a-HfO2 (6.7 OH/nm²), reaction [C11H19O2]* + HfCp(NMe2)3 → NMe2* + [C11H19O2]Hf(C5H5)(NMe2)2* (HfCp(NMe2)3 = (cyclopentadienyl)tris(dimethylamido)hafnium) at a full inhibitor layer of 2,2,6,6-tetramethyl-3,5-heptanedione (enol) (bound by Hthd + OH* → C11H19O2* + H2O; 1.7 per nm²), supercell area 1.19 nm², p_gas = 10 Pa by transition-state theory on optB88-vdW//r2SCAN+rVV10 (remark: not checked against measurements; from a constrained structure, not a true saddle; one patch of a glass that a learned potential made; with estimated vibrations) → log10 of the rate constant of the reaction from the adsorbed state in s⁻¹ (250 °C) -36.1
CH3C(C)C(CH2)CH2 adsorbed on Al-terminated RuAl(100) by rev-vdW-DF2 → shortest bond from adsorbate C to surface Al 1.97 Å, shortest bond from adsorbate C to surface Ru 2.04 Å, longest C-C bond length within the adsorbate 1.50 Å